DFT results

La2Lu2SiGeO [Cmcm] by HISS => calculated band gap 0.00 eV
RbCuAg$_2$Se$_2$ [No. 12] by PET-OMat-S (machine-learned potential) => shear modulus (Hill average) 6.79 GPa, Young's modulus (Hill average) 17.19 GPa, Poisson's ratio (Hill average) 0.266, longitudinal speed of sound in a polycrystal 2.159 km/s, transverse speed of sound in a polycrystal 1.218 km/s, elastic Debye temperature 127.6 K
MoCr7 [I4/mmm], at 6 GPa by MACE-MPA-0 (machine-learned potential) => shear modulus (Hill average) 116.0 GPa, Young's modulus (Hill average) 302.4 GPa, elastic constant C11 404.4 GPa, elastic constant C12 224.5 GPa, elastic constant C13 140.7 GPa, elastic constant C33 478.2 GPa
SrNiPdInSi [Pma2] by DFT-PBEsol => formation energy -0.59 eV/atom